crystal  system  functional  remark  result
glassy InGaZnO<sub>4</sub>  O atom (bonded to 3 In and 1 Zn; 3.44 Å from the defect) at an O vacancy holding one H (charge -1; as H on metal; the missing O was bonded to 1 In, 2 Ga and 1 Zn; nearest metals Ga at 1.8 Å, Ga at 2.1 Å, In at 2.3 Å, Zn at 2.4 Å and In at 3.7 Å)  DFT (r2SCAN)  such values missed their lab check; a learned potential made the glass; metals trap two of the electrons, and in HSE06 such forms are almost never as stable as charge +1  electric quadrupole coupling constant C_Q of the O-17 nucleus 2.92 MHz; η<sub>Q</sub> 0.27
amorphous In-Ga-Zn-O (In:Ga:Zn = 5:1:6)  O atom (bonded to 1 In, 1 Ga and 2 Zn; 2.98 Å from the defect) at an O vacancy holding one H (charge +1; as H on metal; the missing O was bonded to 1 In, 1 Ga and 2 Zn; nearest metals Zn at 1.9 Å, In at 2.0 Å, Ga at 2.9 Å, Zn at 3.5 Å and Zn at 3.6 Å)  DFT (r2SCAN)  such values missed their lab check; a learned potential made the glass; includes a lasting rearrangement of the glass; the sign means little, as η is near 1  electric quadrupole coupling constant C_Q of the O-17 nucleus -2.94 MHz; η<sub>Q</sub> 0.92
amorphous In-Ga-Zn-O (In:Ga:Zn = 3:1:2)  O atom (bonded to 1 Ga and 2 Zn; 3.90 Å from the defect) at interstitial H (charge -1; as a hydroxyl; nearest metals Zn at 2.2 Å, In at 2.4 Å, In at 2.6 Å, In at 2.7 Å and Ga at 3.0 Å)  HSE06 on r²SCAN geometries  such values missed their lab check; a learned potential made the glass; metals trap two of the electrons, and in HSE06 such forms are almost never as stable as charge +1  electric quadrupole coupling constant C_Q of the O-17 nucleus 4.08 MHz
glassy Ga<sub>2</sub>O<sub>3</sub>  O atom (bonded to 3 Ga; 2.84 Å from the defect) at interstitial H (charge +1; as a hydroxyl; nearest metals Ga at 2.4 Å, Ga at 2.5 Å, Ga at 2.5 Å, Ga at 2.7 Å and Ga at 2.8 Å)  HSE06 on r²SCAN geometries  such values missed their lab check; a learned potential made the glass  electric quadrupole coupling constant C_Q of the O-17 nucleus 6.10 MHz
amorphous In-Ga oxide (In:Ga = 3:1)  O atom (bonded to 3 In and 1 Ga; 3.21 Å from the defect) at an O vacancy holding one H (charge +1; as H on metal; the missing O was bonded to 3 In and 1 Ga; nearest metals Ga at 1.7 Å, In at 2.2 Å, In at 2.5 Å, Ga at 3.3 Å and In at 3.4 Å)  LAK on r²SCAN geometries  such values missed their lab check; a learned potential made the glass  electric quadrupole coupling constant C_Q of the O-17 nucleus 3.06 MHz
indium gallium oxide (amorphous, 1 In per 1 Ga)  O atom (bonded to 3 In and 1 Ga; 3.60 Å from the defect) at an O vacancy (charge 0; the missing O was bonded to 2 In and 1 Ga; nearest metals In at 1.8 Å, In at 2.3 Å, Ga at 3.0 Å, Ga at 3.1 Å and Ga at 3.3 Å)  LAK on r²SCAN geometries  such values missed their lab check; a learned potential made the glass  electric quadrupole coupling constant C_Q of the O-17 nucleus 3.01 MHz
glassy In<sub>2</sub>O<sub>3</sub>  O atom (bonded to 3 In; 3.09 Å from the defect) at an O vacancy holding two H (charge 0; as two H on metals; the missing O was bonded to 4 In; nearest metals In at 2.0 Å, In at 2.1 Å, In at 2.9 Å, In at 3.2 Å and In at 3.6 Å)  DFT (r2SCAN)  such values missed their lab check; a learned potential made the glass; the structure isn't a minimum in HSE06  electric quadrupole coupling constant C_Q of the O-17 nucleus 5.15 MHz; η<sub>Q</sub> 0.60
amorphous In-Zn oxide (In:Zn = 1:3)  O atom (bonded to 2 In and 2 Zn at 1.95 to 2.24 Å), defect-free, quenched sample 4  DFT (r2SCAN)  such values missed their lab check; a learned potential made the glass  electric quadrupole coupling constant C_Q of the O-17 nucleus -1.59 MHz; η<sub>Q</sub> 0.86
amorphous In-Ga-Zn oxide (In:Ga:Zn = 4:2:3)  O atom (bonded to 1 Ga and 3 Zn at 1.94 to 2.11 Å), defect-free, quenched sample 4  HSE06 on r²SCAN geometries  such values missed their lab check; a learned potential made the glass  electric quadrupole coupling constant C_Q of the O-17 nucleus 3.23 MHz
indium gallium oxide (amorphous, 2 In per 1 Ga)  O atom (bonded to 2 In and 1 Ga; to 3 In and 1 Ga without the defect; 1.49 Å from the defect) at interstitial H (charge -1; as a hydroxyl; nearest metals Ga at 2.4 Å, In at 2.5 Å, Ga at 2.6 Å, In at 2.6 Å and In at 2.7 Å)  LAK on r²SCAN geometries  such values missed their lab check; a learned potential made the glass; metals trap two of the electrons, and in HSE06 such forms are almost never as stable as charge +1  electric quadrupole coupling constant C_Q of the O-17 nucleus 2.96 MHz
amorphous In-Ga-Zn-O (In:Ga:Zn = 10:1:1)  O atom (bonded to 3 In; 2.70 Å from the defect) (the higher in coupling of 2 such) at an O vacancy (charge 0; the missing O was bonded to 3 In; nearest metals In at 1.8 Å, In at 2.3 Å, In at 2.3 Å, In at 3.1 Å and In at 3.6 Å)  LAK on r²SCAN geometries  such values missed their lab check; a learned potential made the glass; it may ionize in a larger cell  electric quadrupole coupling constant C_Q of the O-17 nucleus 5.53 MHz
amorphous In-Ga-Zn-O (In:Ga:Zn = 3:1:1)  O atom (bonded to 3 In and 1 Zn at 1.99 to 2.27 Å), defect-free quenched configuration #4  DFT (r2SCAN)  such values missed their lab check; a learned potential made the glass  electric quadrupole coupling constant C_Q of the O-17 nucleus -3.20 MHz; η<sub>Q</sub> 0.33
amorphous In-Ga-Zn-O (In:Ga:Zn = 4:1:1)  O atom (neighbours Zn at 1.98 Å (which has 4 O), In at 2.10 Å (5 O), Zn at 2.12 Å (5 O), In at 2.26 Å (6 O); 3.82 Å from the defect) at interstitial H (charge -1; as H on metal; nearest metals In at 1.8 Å, In at 2.0 Å, In at 2.4 Å, In at 3.2 Å and In at 3.6 Å)  LAK on r²SCAN geometries  such values missed their lab check; a learned potential made the glass; the structure isn't a minimum in HSE06; usually not the lowest form at this charge; includes a lasting rearrangement of the glass  electric quadrupole coupling constant C_Q of the O-17 nucleus 2.10 MHz; η<sub>Q</sub> 0.64
amorphous In-Ga-Zn-O (In:Ga:Zn = 2:2:1)  O atom (bonded to 2 In and 1 Ga; 2.93 Å from the defect) at interstitial H (charge -1; as a hydroxyl; nearest metals Zn at 2.5 Å, In at 2.7 Å, Zn at 2.7 Å, In at 3.0 Å and Ga at 3.1 Å)  LAK on r²SCAN geometries  such values missed their lab check; a learned potential made the glass; metals trap two of the electrons, and in HSE06 such forms are almost never as stable as charge +1  electric quadrupole coupling constant C_Q of the O-17 nucleus 4.68 MHz
amorphous In-Ga-Zn-O (In:Ga:Zn = 1:1:2)  O atom (bonded to 1 In and 3 Zn; to 1 In, 1 Ga and 2 Zn without the defect; 2.63 Å from the defect) at an O vacancy holding one H (charge -1; as H on metal; the missing O was bonded to 1 In, 1 Ga and 2 Zn; nearest metals Zn at 2.0 Å, Ga at 2.0 Å, In at 2.1 Å, Zn at 2.3 Å and Zn at 3.4 Å)  LAK on r²SCAN geometries  such values missed their lab check; a learned potential made the glass; it may ionize in a larger cell; metals trap two of the electrons, and in HSE06 such forms are almost never as stable as charge +1  electric quadrupole coupling constant C_Q of the O-17 nucleus -1.50 MHz
amorphous In-Ga-Zn oxide (In:Ga:Zn = 2:1:2)  O atom (bonded to 3 In and 1 Zn at 2.00 to 2.61 Å), defect-free, quenched sample 3  r²SCAN with semicore states  such values missed their lab check; a learned potential made the glass  electric quadrupole coupling constant C_Q of the O-17 nucleus 3.24 MHz
amorphous In-Ga-Zn-O (In:Ga:Zn = 1:1:4)  O atom (bonded to 1 In, 1 Ga and 2 Zn; 3.09 Å from the defect) at an O vacancy (charge 0; the missing O was bonded to 1 In and 3 Zn; nearest metals Zn at 1.5 Å, Zn at 1.7 Å, In at 1.9 Å, Zn at 2.5 Å and Zn at 3.6 Å)  HSE06 on r²SCAN geometries  such values missed their lab check; a learned potential made the glass  electric quadrupole coupling constant C_Q of the O-17 nucleus 2.78 MHz
gallium zinc oxide (amorphous, 5 Ga per 1 Zn)  O atom (bonded to 2 Ga and 1 Zn; to 3 Ga and 1 Zn without the defect; 2.90 Å from the defect) at an O vacancy (charge 0; the missing O was bonded to 3 Ga; nearest metals Ga at 1.4 Å, Ga at 1.5 Å, Ga at 2.1 Å, Ga at 3.2 Å and Ga at 3.3 Å)  LAK on r²SCAN geometries  such values missed their lab check; a learned potential made the glass  electric quadrupole coupling constant C_Q of the O-17 nucleus 3.32 MHz
amorphous In-Ga-Zn-O (In:Ga:Zn = 2:1:1)  O atom (bonded to 2 In, 1 Ga and 1 Zn; to 2 In and 1 Ga without the defect; 2.13 Å from the defect) at an O vacancy (charge 0; the missing O was bonded to 3 In and 1 Ga; nearest metals In at 1.5 Å, In at 1.9 Å, Ga at 2.4 Å, In at 2.8 Å and Zn at 3.2 Å)  HSE06 on r²SCAN geometries  such values missed their lab check; a learned potential made the glass; includes a lasting rearrangement of the glass  electric quadrupole coupling constant C_Q of the O-17 nucleus 4.37 MHz
amorphous In-Ga-Zn oxide (In:Ga:Zn = 1:3:6)  O atom (bonded to 1 In and 3 Zn; 3.21 Å from the defect) at interstitial H (charge -1; as a hydroxyl; nearest metals Ga at 2.3 Å, Zn at 2.4 Å, Zn at 2.7 Å, Zn at 2.8 Å and In at 3.0 Å)  DFT (r2SCAN)  such values missed their lab check; a learned potential made the glass; metals trap two of the electrons, and in HSE06 such forms are almost never as stable as charge +1  electric quadrupole coupling constant C_Q of the O-17 nucleus -2.49 MHz; η<sub>Q</sub> 0.73
amorphous In-Ga-Zn-O (In:Ga:Zn = 1:3:2)  O atom (bonded to 2 Ga and 1 Zn at 1.84 to 1.99 Å), defect-free quenched configuration #7  LAK on r²SCAN geometries  such values missed their lab check; a learned potential made the glass  electric quadrupole coupling constant C_Q of the O-17 nucleus 5.05 MHz
indium zinc oxide (amorphous, 2 In per 1 Zn)  O atom (bonded to 3 In; 3.47 Å from the defect) at interstitial H (charge -1; as H on metal; nearest metals In at 1.9 Å, In at 1.9 Å, In at 3.0 Å, In at 3.1 Å and In at 3.4 Å)  HSE06 on r²SCAN geometries  such values missed their lab check; a learned potential made the glass; the structure isn't a minimum in HSE06; usually not the lowest form at this charge  electric quadrupole coupling constant C_Q of the O-17 nucleus 5.74 MHz
amorphous Ga-Zn oxide (Ga:Zn = 1:5)  O atom (bonded to 2 Ga and 1 Zn; 3.24 Å from the defect) at interstitial H (charge +1; as a hydroxyl; nearest metals Ga at 2.3 Å, Zn at 2.6 Å, Ga at 2.7 Å, Zn at 2.9 Å and Zn at 3.1 Å)  DFT (r2SCAN)  such values missed their lab check; a learned potential made the glass  electric quadrupole coupling constant C_Q of the O-17 nucleus 5.38 MHz; η<sub>Q</sub> 0.49
amorphous In-Ga-Zn-O (In:Ga:Zn = 1:4:1)  O atom (bonded to 2 Ga and 1 Zn at 1.83 to 2.06 Å), defect-free quenched configuration #1  LAK on r²SCAN geometries  such values missed their lab check; a learned potential made the glass  electric quadrupole coupling constant C_Q of the O-17 nucleus 3.89 MHz